rhombohedral SrLa₃Rh₈ (R3m), neutral rhodium-site vacancy (site 1 of 4), 36-atom supercell, elemental reference states
functional: r2SCAN+SOC
remark: doubtful: it includes the strain energy of another functional's geometry
formation enthalpy: 1.74 eV